Computed values

GGA-PBEsol gives TlTaF6 (R-3m, #166) (remark: without LO-TO splitting) a maximum zone-center phonon frequency (no LO-TO splitting) of 674 cm^-1.

GGA-PBEsol predicts that B2S3 (Cmc21, #36) (+1% [100] uniaxial strain, lateral dimensions fixed) (remark: without LO-TO splitting) has a maximum zone-center phonon frequency (no LO-TO splitting) of 709 cm^-1.

PET-OMat-S (machine-learned potential) gives Ag2AuSn2 (P3m1, #156) (external pressure of 3 GPa) (remark: doubtful: the cells may differ in a second way, such as a distortion that only some of them made, so their differences needn't come from the stated change; without LO-TO splitting) a maximum zone-center phonon frequency (no LO-TO splitting) of 157 cm^-1.

PET-MAD-S 1.6 (machine-learned potential) gives TaVN2 (Pmn21, #31) (remark: without LO-TO splitting) a maximum zone-center phonon frequency (no LO-TO splitting) of 669 cm^-1.

GGA-PBEsol gives MnSnF6 (R-3, #148) (remark: not the ground state; without LO-TO splitting) a maximum zone-center phonon frequency (no LO-TO splitting) of 541 cm^-1.

HSE predicts that BSi2As (I-42d, #122) ((001) biaxial strain, ε_∥ = +1.5%, ε_⊥ = 0) (remark: without LO-TO splitting) has a maximum zone-center phonon frequency (no LO-TO splitting) of 742 cm^-1.

As measured, unstrained RuO2 (rutile, P42/mnm) has a highest zone-centre phonon of 716 cm⁻¹ (single crystal, B2g, highest of Raman-active modes only, Raman scattering). PET-OMat-S (machine-learned potential) predicts that rutile RuO2 (-1.5% (001) biaxial strain) (remark: without LO-TO splitting) has a maximum zone-center phonon frequency (no LO-TO splitting) of 716 cm^-1.

r²SCAN predicts that Pb2CdSn3Se6 (C2/m, #12) (remark: without LO-TO splitting) has a maximum zone-center phonon frequency (no LO-TO splitting) of 163 cm^-1.

GGA-PBEsol predicts that MgCu2HfTe4 (I-42m, #121) (remark: without LO-TO splitting) has a maximum zone-center phonon frequency (no LO-TO splitting) of 244 cm^-1.

PET-OMAD-S (machine-learned potential) predicts that La2Pd2PBiO2 (P4mm, #99) (external pressure of 10 GPa) (remark: without LO-TO splitting) has a maximum zone-center phonon frequency (no LO-TO splitting) of 377 cm^-1.

PET-MAD-S 1.6 (machine-learned potential) predicts that AuPd (I41/amd) (remark: without LO-TO splitting) has a maximum zone-center phonon frequency (no LO-TO splitting) of 173 cm^-1.

r²SCAN predicts that In2GaAlAs4 (P-4m2, #115) (remark: without LO-TO splitting) has a maximum zone-center phonon frequency (no LO-TO splitting) of 360 cm^-1.